Simulation summary

- a-InGaZnO4 at a low density of 5.24 g/cm³, O atom (bonded to 1 Ga and 2 Zn at 1.84 to 2.01 Å), non-defective cell, melt-quench realization 2: r2SCAN (remark: such values missed their lab check; a learned potential made the glass) quadrupole coupling C_Q of ¹⁷O 3.85 MHz, field-gradient asymmetry η 0.50